Simulation summary

We ran r2SCAN+rVV10 on FrAgS in Cmcm, orthorhombic and found that its electron density of states mass is 0.66 m_e, its effective density of conduction states at 300 K is 1.3e+19 per cm³, its distance to the next conduction band is 0.14 eV, its hole mass is 1.2 m_e, its hole density of states mass is 1.5 m_e and its effective density of valence states at 300 K is 4.8e+19 per cm³.

We ran r2SCAN+rVV10 on CsPd₂S₃ in R3̄m, rhombohedral and found that its electron density of states mass is 1.2 m_e, its effective density of conduction states at 300 K is 3.5e+19 per cm³, its distance to the next conduction band is 0.62 eV, its hole mass is 3.2 m_e, its hole density of states mass is 11 m_e and its effective density of valence states at 300 K is 9.3e+20 per cm³.

When 1T-Gd2CCl2 in P-3m1 is calculated with r2SCAN+rVV10, the electron density of states mass is 1.3 m_e, the effective density of conduction states at 300 K is 3.5e+19 per cm³, the distance to the next conduction band of its spin is 0.00 eV, the hole mass is 1.8 m_e, the hole density of states mass is 6.8 m_e and the effective density of valence states at 300 K is 4.4e+20 per cm³.

When KYHP₃O₁₀ in P1̄, triclinic is calculated with r2SCAN meta-GGA, the electron density of states mass is 0.54 m_e, the effective density of conduction states at 300 K is 1e+19 per cm³, the distance to the next conduction band is 0.58 eV, the hole mass is 6.9 m_e, the hole density of states mass is 5.5 m_e and the effective density of valence states at 300 K is 3.3e+20 per cm³.

We ran r2SCAN+U on Ba₂MnO₃ in C2/c, monoclinic and found that its electron density of states mass is 3.5 m_e, its effective density of conduction states at 300 K is 1.6e+20 per cm³, its distance to the next conduction band of its spin is 0.00 eV, its hole mass is 29 m_e, its hole density of states mass is 15 m_e and its effective density of valence states at 300 K is 1.5e+21 per cm³.

When KLaZnS₃ in Pnma, orthorhombic is calculated with r2SCAN meta-GGA, the electron density of states mass is 2.3 m_e, the effective density of conduction states at 300 K is 8.5e+19 per cm³, the distance to the next conduction band is 0.00 eV, the hole mass is 1.5 m_e, the hole density of states mass is 2.4 m_e and the effective density of valence states at 300 K is 9.5e+19 per cm³.

We ran r2SCAN meta-GGA on BaIn₂HfF₈ in P2/m, monoclinic and found that its electron density of states mass is 0.82 m_e, its effective density of conduction states at 300 K is 1.8e+19 per cm³, its distance to the next conduction band is 1.02 eV, its hole mass is 1.6 m_e, its hole density of states mass is 2.1 m_e and its effective density of valence states at 300 K is 7.4e+19 per cm³.

We ran r2SCAN meta-GGA on AEL-type AlPO₄ and found that its electron density of states mass is 0.62 m_e, its effective density of conduction states at 300 K is 1.2e+19 per cm³, its distance to the next conduction band is 1.02 eV, its hole mass is 5.2 m_e, its hole density of states mass is 7.3 m_e and its effective density of valence states at 300 K is 4.9e+20 per cm³.

When C4H10Cl2NOP in P21/c is calculated with r2SCAN+rVV10, the electron density of states mass is 15 m_e, the effective density of conduction states at 300 K is 1.4e+21 per cm³, the distance to the next conduction band is 0.00 eV, the hole mass is 4.4 m_e, the hole density of states mass is 4.3 m_e and the effective density of valence states at 300 K is 2.3e+20 per cm³.

When Bi₃InTe₆ in Cmc2₁, orthorhombic is calculated with r2SCAN+rVV10, the electron density of states mass is 0.47 m_e, the effective density of conduction states at 300 K is 8e+18 per cm³, the distance to the next conduction band is 0.08 eV, the hole mass is 0.53 m_e, the hole density of states mass is 1.4 m_e and the effective density of valence states at 300 K is 4.2e+19 per cm³.

We ran r2SCAN meta-GGA on YBO3 in Cmcm and found that its electron density of states mass is 0.98 m_e, its effective density of conduction states at 300 K is 2.5e+19 per cm³, its distance to the next conduction band is 0.88 eV, its hole mass is 2.9 m_e, its hole density of states mass is 5.7 m_e and its effective density of valence states at 300 K is 3.4e+20 per cm³.

When K₄Ce₃DyS₈ in R3̄m, rhombohedral is calculated with r2SCAN+rVV10, the electron density of states mass is 0.62 m_e, the effective density of conduction states at 300 K is 1.2e+19 per cm³, the distance to the next conduction band of its spin is 0.03 eV, the distance to the conduction bottom of the other spin is 0.13 eV, the hole density of states mass is 23 m_e and the effective density of valence states at 300 K is 2.9e+21 per cm³.

We ran r2SCAN meta-GGA on Cs₂CuF₅ in P4/mmm, tetragonal and found that its electron density of states mass is 11 m_e, its effective density of conduction states at 300 K is 9.7e+20 per cm³, its distance to the next conduction band of its spin is 0.82 eV, its hole density of states mass is 21 m_e, its effective density of valence states at 300 K is 2.5e+21 per cm³ and its distance to the next valence band of its spin is 0.51 eV.

We ran r2SCAN meta-GGA on Na₂PdCr₂O₈ in P1̄, triclinic and found that its electron density of states mass is 2.8 m_e, its effective density of conduction states at 300 K is 1.2e+20 per cm³, its distance to the next conduction band is 0.68 eV, its hole mass is 4.3 m_e, its hole density of states mass is 11 m_e and its effective density of valence states at 300 K is 8.6e+20 per cm³.

We ran r2SCAN meta-GGA on Tl₆MoO₁₂ in R3̄, rhombohedral and found that its electron density of states mass is 0.19 m_e, its effective density of conduction states at 300 K is 2e+18 per cm³, its distance to the next conduction band is 1.99 eV, its hole mass is 6.4 m_e, its hole density of states mass is 12 m_e and its effective density of valence states at 300 K is 1.1e+21 per cm³.

We ran r2SCAN meta-GGA on KGd₂AgS₄ in Cmcm, orthorhombic and found that its electron density of states mass is 2.1 m_e, its effective density of conduction states at 300 K is 7.7e+19 per cm³, its distance to the next conduction band of its spin is 0.00 eV, its hole mass is 0.93 m_e, its hole density of states mass is 1.4 m_e and its effective density of valence states at 300 K is 4.3e+19 per cm³.